DFT results

Sn4Pd2La3 (No. 12), (010) slab, 4.7 Å thick layer
functional: HSE06
remark: doubtful: it includes the strain energy of another functional's geometry
surface formation energy: 0.92 J/m^2

Ta2ScK3O9 (No. 164), neutral tantalum vacancy (V_Ta), 30-atom host supercell
functional: PBEsol
DOS near EF (about ±0.4 eV): 0.535 states/eV per atom

ordered WSnS3.5Se0.5 (No. 8), neutral sulfur vacancy (V_S) (site 5 of 5), 36-atom host supercell
functional: PBEsol
DOS near EF (about ±0.4 eV): 0.318 states/eV per atom

Ga2InAs3 (No. 157)
functional: r²SCAN+D4
theoretical largest energy gap near the Fermi level: 0.436 eV
theoretical energy of the lowest unoccupied state relative to the highest occupied state: 0.436 eV

KNiAu3C6N6 (P312), Ge substituting for C, 1 in 12
functional: optPBE-vdW
theoretical largest energy gap near the Fermi level: 1.270 eV
theoretical energy of the lowest unoccupied state relative to the highest occupied state: 1.270 eV

CuCaSrGe2Si (No. 69)
functional: AM05
DOS near EF (about ±0.4 eV): 0.258 states/eV per atom

Ga3Ni2Ru (No. 123), (110) slab, 8.5 Å thick layer
functional: MACE-MPA-0 (machine-learned potential)
surface formation energy: 1.17 J/m^2

In2RhY6 (No. 189), neutral yttrium on the indium site (Y_In), 27-atom simulation cell, with respect to the elemental phases
functional: r²SCAN+rVV10
remark: doubtful: it includes the strain energy of another functional's geometry
E_form: 1.64 eV

Zn2SSe (Cm), neutral Se interstitial, 24-atom cell, from the pure elements
functional: r2SCAN
remark: doubtful: it includes the strain energy of another functional's geometry
E_form: 3.14 eV

Sc2SiSe (No. 166), (11-20) slab, 7.6 Å thick layer
functional: HSE06
electron work function: 4.10 eV

Pt2Mo3Nb3 (No. 155)
functional: r2SCAN
formation energy per atom: -0.31 eV/atom

YAsO (Imm2), (100) surface, 9.8 Å film
functional: SevenNet-l3i5 (machine-learned potential)
remark: doubtful: the cell's symmetry or starting geometry may have kept it from a lower structure
surface formation energy: 0.92 J/m^2